Calculated properties

| compound | space group | system | functional | remark | result |
|---|---|---|---|---|---|
| isolated neutral Ne–P diatomic system | - | lowest state found, positive when the dipole vector (− to +) points toward P | scalar-relativistic r2SCAN | - | dipole moment with the atoms 2.4 Å apart -0.63 D; dipole moment with the atoms 2.6 Å apart -0.39 D; dipole moment with the atoms 2.8 Å apart -0.24 D; dipole moment with the atoms 3 Å apart -0.14 D |
| elementary step SiHCl3* + * → SiHCl2* + Cl* on Rh(211) | - | - | optB88-vdW//rev-vdW-DF2 | not checked against measurements | energy of reaction with all species adsorbed separately -1.79 eV |
| SiH3Cl* -> SiH3* + Cl* on IrSi(011) with Si termination, in the b < a < c setting | - | - | r2SCAN+rVV10//rev-vdW-DF2 | not checked against measurements | energy of reaction with all species adsorbed separately -1.96 eV |
| HfO2 | P21/c | baddeleyite structure, axes a < b < c, β = 100°, in tension along [100], other stresses relaxed | HSE06 on r2SCAN geometries | on a coarse k-mesh that may miss the band edges | band gap at the r2SCAN maximum stress 5.00 eV |
| the aqueous cleavage of the Si-Si bond of SiH2(OH)-SiH2BH3⁻ (a cluster model of boron-doped silicon) by OH⁻ | - | 3 further explicit waters, etchant at 1 mol/L, an alternative to the lowest path found, associative path | ωB97M-V/SMD//B3LYP-D4 | this method missed its lab check; continuum solvation is poor at so high a charge | effective activation Gibbs energy at 25 °C (maximum rise above the lowest preceding minimum, reactants included) 92.8 kJ mol⁻¹ |
| gas-phase dissociative ionization e⁻ + MoCl(NCMe)2 → Mo(NCMe)2⁺ + Cl + 2 e⁻ | - | NCMe: acetonitrile | ωB97M-V//ωB97X-D3(BJ) | not checked against measurements | 0 K thermochemical threshold energy 8.34 eV |
| low-density a-InGaZnO4 model with ρ = 4.75 g·cm⁻³ | - | O atom (bonded to 2 Ga and 1 Zn; 2.89 Å from the defect) at an O vacancy holding one H (charge -1; as H on metal; the missing O was bonded to 1 In, 2 Ga and 1 Zn; nearest metals Ga at 1.9 Å, Ga at 2.2 Å, In at 2.3 Å, Ga at 2.9 Å and Zn at 3.0 Å) | HSE06 on r2SCAN geometries | such values missed their lab check; a learned potential made the glass; metals trap two of the electrons, and in HSE06 such forms are almost never as stable as charge +1 | ¹⁷O QCC (C_Q) 4.98 MHz |
| reactant complex of the gas-phase reaction Hf(N(CH3)2)3Cp + SiH3OH → Hf(N(CH3)2)3(OSiH3) + CpH | - | singlet; second reactant: a molecular model of a lone silanol, in its smallest model; surface modeled: silica | PBE0-D3(BJ)//ωB97X-D3(BJ) | not checked against measurements | relative enthalpy at 298 K (vs. separated reactants) -51.6 kJ mol⁻¹ |
| bulk crystalline ZrF4 | C2/c | etch reaction ZrF4(s) + CH4(g) → ZrF3(CH3)(g) + HF(g) | ωB97M-V//r2SCAN+rVV10 | only r2SCAN+rVV10 has a lab check's verdict | overall ΔE per removed atom 4.95 eV |
| asymmetric 74° grain boundary (-2 -8 5)/(6 -2 9) in L10 TiAl | - | - | PBEsol + Landauer transport | the same calculation in r2SCAN missed its lab check on pure metals' clean boundaries; a lower structure may exist; a form of nearly equal energy has another resistance; without spin, though a magnetic state lies lower | resistance-area product 1.32 fΩ m²; mean electron reflection probability for incidence from the (-2 -8 5) grain 54.2 %; mean electron reflection probability for incidence from the (6 -2 9) grain 52.6 %; area-normalised Landauer conductance, G/A 0.4052 ×10¹⁵ S/m² |
| aqueous cleavage of the Si-O bond of Si(OH)3-OPO(OH)2 (a cluster model of phosphosilicate glass) by water (helped by H3PO4) | - | extra explicit waters: 3, etchant: 1 M, mechanism: associative | LC-ωPBE-D3(BJ)/SMD//B3LYP-D4 | this method missed its lab check | effective activation Gibbs energy at 25 °C (maximum rise above the lowest preceding minimum, reactants included) 47.2 kJ mol⁻¹; log10 of the Eyring rate constant per bond (s⁻¹) at 25 °C and 1 M etchant 4.5 |
| LuCd3 | Cmcm | r2SCAN cell and atomic positions, with b > a > c | r2SCAN | - | areal ballistic conductance for transport normal to the (001) plane 0.577 ×10¹⁵ S/m²; areal ballistic conductance for transport normal to the (100) plane 0.392 ×10¹⁵ S/m²; areal ballistic conductance for transport normal to the (010) plane 0.449 ×10¹⁵ S/m²; areal ballistic conductance for transport normal to the (110) plane 0.402 ×10¹⁵ S/m²; areal ballistic conductance for transport normal to the (101) plane 0.539 ×10¹⁵ S/m²; areal ballistic conductance for transport normal to the (011) plane 0.566 ×10¹⁵ S/m² |
| bilayer of α-In2Se3 (fourfold side down) in AbBcA CbBaC stacking | - | registry given bottom first, anions in caps | rev-vdW-DF2 | not checked against measurements; rough, as the gap is nearly or fully closed; a layer's own planes slip at some shifts, so it may keep its form only by symmetry | valence band maximum with respect to the top-surface vacuum level -6.480 eV; conduction band minimum relative to the top vacuum level -6.534 eV |
| oxygen vacancy near the a-Al2O3/a-In3GaZn2O8 interface | - | a-In3GaZn2O8 side, 5.4 Å from interface 1, local coordination 3 In + 1 Zn | HISS | one site in one model; shallow levels aren't counted; a nearby site is lower; a lower state of another sort isn't counted; a lower structure may be missing | stable charge state at the VBM of amorphous In3GaZn2O8 2 e; q at EF = E_CBM of amorphous In3GaZn2O8 0.00 e |
| low quartz (SiO2) | - | P substitutional on O, spin-polarized, total moment 1 μB at charge state +4 and 0 μB at charge state +3, not the lowest-energy structure but a metastable one at charge state +4 | HISS | it has rearranged away from the named sites; one charge is never the lowest (negative U); an unsure charge correction; such values missed their lab check | structural relaxation energy of the q = +4 state from the atomic positions of the q = +3 state 2.40 eV; structural relaxation energy of the q = +3 state from the atomic positions of the q = +4 state 2.85 eV |
| an isolated pair of neutral Ag and Re atoms | - | lowest electronic state found, head-on collision, by centre-of-mass energy | scalar-relativistic PBE0 | not checked against measurements; lacks spin-orbit coupling, which matters here | apsis of the collision at 1 eV 2.114 Å; apsis of the collision at 3 eV 1.972 Å; apsis of the collision at 10 eV 1.742 Å; apsis of the collision at 30 eV 1.484 Å; apsis of the collision at 100 eV 1.203 Å |
| gas-phase dissociative ionization e⁻ + Mo(MeCp) → Mo⁺ + MeCp + 2 e⁻ | - | - | ωB97M-V//ωB97X-D3(BJ) | not checked against measurements | 0 K thermochemical threshold energy 9.15 eV |
| Cu | Fm-3m | B on Cu's site | PBEsol | not checked against measurements | ΔEf relative to the most stable B site 0.12 eV |
| an extra Li atom in hydrogenated amorphous carbon (a-C:H) with 36% H | - | Fermi level at mid-gap | DD-PBE0 on r2SCAN geometries | not checked against measurements; the glass is a bond-switching model; no lower charge was tried | q of the most stable charge state 1 e |
| freestanding (100)-oriented ZrO2 thin film 12 cation layers thick, cut from the ferroelectric orthorhombic Pca2_1 phase | - | polar c axis, bare surfaces | PBEsol in Quantum ESPRESSO on r2SCAN+rVV10 geometries | not checked against measurements | surface formation energy (mean of both faces) 1.48 J m⁻² |
| O(2×2)/Ru(0001) surface with hcp-site O at 1/4 ML coverage | - | Ru atom (bonded to 4 O) of intact adsorbed RuO4, adsorbate coverage of 0.99 per nm² | r2SCAN on r2SCAN+rVV10 geometries | partly dissociated, with a bond stretched by over 18%; at best metastable, as a reacted form is lower | ground-state partial charge on Ru from Bader analysis 1.58 e; net Bader charge of the core-ionized ruthenium atom, core-hole charge included 1.18 e; Bader electron gain ΔN of the adsorbate in response to core ionization (overestimates the transferred charge) 1.05 |
| amorphous ternary oxide containing indium and zinc in a mole ratio of 1 to 3 | - | O atom (bonded to 1 In and 3 Zn; 2.74 Å from the defect) at an O vacancy holding one H (charge +1; as H on metal; the missing O was bonded to 1 In and 3 Zn; nearest metals In at 1.9 Å, Zn at 2.0 Å, Zn at 2.0 Å, Zn at 2.3 Å and Zn at 3.4 Å) | LAK on r2SCAN geometries | such values missed their lab check; a learned potential made the glass; includes a lasting rearrangement of the glass | ¹⁷O QCC (C_Q) -2.23 MHz |
| additional Cl atom in a-MoN | - | averaged over supercells, no ZPE correction | r2SCAN | not checked against measurements; a site's energy may be too low, if the glass itself settled; a most stable site has a host atom moved to another place, and a lower one may have been missed; the glass itself settled at a site, which makes this unsure; leaves out a cell with no converged saddle; for H in metallic glasses such barriers are mostly above the measured ones; a learned potential made the glass | diffusivity activation energy (Ea) 4.71 eV |
| aqueous cleavage of the B-O bond of B(OH)2-OSi(OH)3 (a cluster model of borosilicate glass) by HO2⁻ (keeping its O-O bond) | - | extra explicit waters: 3, etchant: 1 M, mechanism: associative | ωB97M-V/SMD//B3LYP-D4 | this method missed its lab check | gas-phase electronic energy component of the Gibbs free energy of activation at 25 °C 41.8 kJ mol⁻¹; continuum solvation contribution to the Gibbs energy of activation at 25 °C 16.0 kJ mol⁻¹; vibrational zero-point term in the activation Gibbs energy at T = 25 °C -5.5 kJ mol⁻¹; thermal enthalpy term in the activation free energy at 25 °C 1.4 kJ mol⁻¹; entropic contribution (−TΔS‡) to the Gibbs free energy of activation at 25 °C -4.1 kJ mol⁻¹ |